Calculated properties

According to rev-vdW-DF2, Ge5O6 (space group P21/c) has a hole effective mass mh* harmonically averaged over directions of 0.987 m_e.
According to r2SCAN meta-GGA, AlCoLiF6 (space group P-31c, #163) has a magnetic moment per atom of 0.0 μB per atom.
At the PBEsol+D3(BJ) level, a two-dimensional structure of Na2H6SnO6 shows an ionisation energy of 6.0 eV.
According to DFT (PBE), a two-dimensional structure of VMoS4 has a work function φ of 5.9 eV.
At the r²SCAN+rVV10 level, CdH2O2 (space group P-3m1, #164) (ε_[11-20] = +3%, uniaxial) shows an electron effective mass m* of 0.33 m_e.
Experimentally, CdSe (P63mc) has a band gap of 1.8 eV (hexagonal). At the LAK level, wurtzite cadmium selenide shows a calculated Eg^dir of 1.262 eV.
At the AM05 level, YLuO3 (space group P3m1) (+2.4% uniaxial strain along [0001], other dimensions held) shows a strain energy Es of 3.922 meV atom⁻¹ and an applied uniaxial stress (σ > 0 for tension) of 4.242 GPa.
According to r²SCAN+D3(BJ), WSSe (space group P-6m2) (+1.6% biaxial strain in the (0001) plane) has a strain energy Es of 8.167 meV atom⁻¹ and an average of the two in-plane principal stresses (tension taken as positive) of 4.119 GPa.
At the LAK level, Ba2CaHf3O9 (space group Amm2) shows an electron effective mass m* of 0.65 m_e.
According to AM05, Sr2HfFeO6 (space group Fm-3m) (-1.6% biaxial strain in the (001) plane) has a magnetic moment per atom of 0.2 μB per atom.
According to revPBE, TiCrCN (space group Cm, #8) has an electronic density of states near the Fermi level (within about 0.4 eV) of 0.287 states/eV per atom and a maximum local spin moment of 1.909 Bohr magnetons.
At the PET-OMAD-S (machine-learned potential) level, AlGaN2 (space group P3m1, #156) (ordered P3m1 structure with 38% unlike-atom pairs) shows a volume per atom of 11 Å³/atom.
At the DFT (PBE) level, ZrNb5N6 (space group Cmmm) shows a volume per atom of 11 Å³/atom.
According to r2SCAN meta-GGA, In2NP (space group P3m1, #156) has an electronic density of states near the Fermi level (within about 0.2 eV) of 0.093 states/eV per atom.
At the SevenNet-l3i5 (machine-learned potential) level, LuLiCs2Cl6 (space group R-3m, #166) shows an incompressibility of 17 GPa.
According to TPSS, MnP-type NiSi (space group Pnma) (at 5 GPa) has an electronic density of states near the Fermi level (within about 0.2 eV) of 0.241 states/eV per atom.